{"compound": "NbVW2O10", "space_group": "C2", "method": "WC", "remark": "doubtful: it includes the strain energy of another functional's geometry", "energy of mixing from NbWO5 and VWO5 in the C2/c structure [meV/atom]": 32.00}